At the r2SCAN+rVV10 level, a 6-atom Sn cluster on α-cristobalite SiO2(101) with 2.4 OSiMe3 and 2.4 OH per nm² (lowest form found, unreacted with the surface) (remark: this method missed its lab check; may include a change of the surface itself; includes a change of depth between the clusters) shows a dissociation energy into adsorbed 4-atom and 2-atom clusters of 3.76 eV.
According to r2SCAN+rVV10, a 6-atom Ni cluster on the β-Si₃N₄(101̄0) surface with NH₂ and NH groups at 4.5 and 4.5 per nm², respectively (putative global minimum, unreacted with the surface) (remark: this method missed its lab check; an atom lies within the surface; rests on an intact structure that is metastable against reacting with the surface) has a dissociation energy into adsorbed 4-atom and 2-atom clusters of 2.19 eV.